First-principles data

| compound | space group | theory | result |
|---|---|---|---|
| TlSrScCl6 | P-31c, No. 163 | r²SCAN+rVV10 | effective mass of electrons in the (001) plane 4.0 m0; c-axis electron effective mass 2.8 m0 |
| C22H22N2O6 | P-1, No. 2 | r²SCAN+rVV10 | effective mass of electrons at an angle of 10° to the normal of the (100) plane 2.5 m0; electron effective mass me* (7° off the b-axis) 9.0 m0 |
| Al2TeSe4 | I4/m, No. 87 | r²SCAN+rVV10 | effective mass of electrons in the (001) plane 0.77 m0; c-axis electron effective mass 1.4 m0 |
| lithium metaborate | P2_1/c, No. 14 | r2SCAN meta-GGA | effective mass mn* for electrons 4° away from the c axis 0.43 m0; me* along b 0.68 m0; effective mass of electrons at an angle of 4° to the normal of the (100) plane 1.1 m0 |
| SrMg2CrN4 | Pmn2_1, No. 31 | r2SCAN meta-GGA | c-axis electron effective mass 2.1 m0; a-axis electron effective mass 2.3 m0; me* along b 12 m0 |
| Rb3PaO4 | P2/c, No. 13 | r2SCAN meta-GGA | c-axis electron effective mass 5.3 m0; electron effective mass perpendicular to the bc plane 26 m0; me* along b 47 m0 |
| Pb4SeS3 | Cmmm, No. 65 | r²SCAN+rVV10 | me* along b 0.18 m0; a-axis electron effective mass 0.19 m0; c-axis electron effective mass 0.20 m0 |
| RuTa2(P2O7)3 | P2_1/c, No. 14 | r2SCAN meta-GGA | me* along b 2.6 m0; effective mass of electrons at an angle of 18° to the normal of the (100) plane 6.6 m0; effective mass mn* for electrons 18° away from the c axis 8.4 m0 |
| lanthanum chromium oxide | Imma, No. 74 | r²SCAN+U | me* along b 0.64 m0; c-axis electron effective mass 1.5 m0; a-axis electron effective mass 1.5 m0 |
| SrBiMnSbO6 | Pc | r²SCAN+U | effective mass mn* for electrons 11° away from the c axis 0.53 m0; effective mass of electrons at an angle of 11° to the normal of the (100) plane 1.5 m0; me* along b 6.0 m0 |
| double perovskite Mn2FeSbO6 | - | r²SCAN+U | electron effective mass at 9° from the normal to the ab plane 1.8 m0; me* along b 3.8 m0; electron effective mass at 9° from the a axis 3.9 m0 |
| KUBr6 | C2/m, No. 12 | r²SCAN+rVV10 | electron effective mass at 12° from the a axis 5.0 m0; electron effective mass at 12° from the normal to the ab plane 14 m0 |
| AgIn5Te8 | P-42m, No. 111 | r²SCAN+rVV10 | effective mass of electrons in the (001) plane 0.12 m0; c-axis electron effective mass 0.17 m0 |
| europium(III) phosphate | P2_1/c, No. 14 | r2SCAN meta-GGA | electron effective mass at 14° from the a axis 8.0 m0; electron effective mass at 14° from the normal to the ab plane 27 m0 |
| BaCuScTe2Se | Cmcm, No. 63 | r²SCAN+rVV10 | a-axis electron effective mass 0.30 m0; me* along b 0.78 m0; c-axis electron effective mass 0.94 m0 |
| Li4CoIrO6 | C2 | r²SCAN+U | effective mass of electrons at an angle of 3° to the normal of the (100) plane 13 m0; me* along b 20 m0; effective mass mn* for electrons 3° away from the c axis 23 m0 |